Simulation summary

With DFT (PBEsol), we obtain for hexagonal Sc₁₀In₃Te₃ (space group P6̄2m) a formation energy of -0.71 eV per atom.
With r2SCAN meta-GGA, we obtain for NaMoN2 (space group Pbca) a formation energy of -0.47 eV per atom.